First-principles data

| Compound | Case | Theory | Remark | Shortest Co–Co bond [Å] | Largest bonded Co–Co distance [Å] | Cobalt–titanium bond distance to the adsorbate [Å] |
|---|---|---|---|---|---|---|
| pristine Co(0001) | surface Co atom (bonded to 9 Co, and to Ti of the adsorbate; level with the adsorbate-free surface's top heavy atom; one of 2 alike) beside the adsorbed product of the step Ti(NMe2)4 → Ti(NMe2)3* + NMe2*, at a coverage of 1.19/nm² | r2SCAN+rVV10 | the product may have lower forms | 2.41 | 2.54 | 2.51 |